[MVS] selenium monosulfide [P1, no. 1]: calculated E_gap = 2.27 eV
[rev-vdW-DF2] Mo2PtS10Sn2 [P-3m1, no. 164]: calculated E_gap = 0.00 eV